| Compound | System | Functional | Remark | non-dissociative adsorption energy (negative if bound) [eV] |
|---|---|---|---|---|
| clean (100) surface of TiN | WOCl4 adsorbed on a full inhibitor layer of aniline (bound by aniline → C6H6N* + ½ H2; 4.5 per nm²), less one molecule per cell,, supercell area of 1.78 nm² | rev-vdW-DF2//r2SCAN+rVV10 | not checked against measurements | -3.03 |